DFT results

Formula; Case; Functional; Remark; Hirshfeld charge on Mo [e]; sum of Hirshfeld atomic charges over the phosphine ligand [e]; Hirshfeld atomic spin population of molybdenum; Hirshfeld spin population (Nα − Nβ) of the phosphine moiety
gaseous Mo(PH3); name: (phosphine)molybdenum; ωB97X-D3(BJ); a species has a lower, rearranged form; -0.12; 0.12; 5.70; 0.30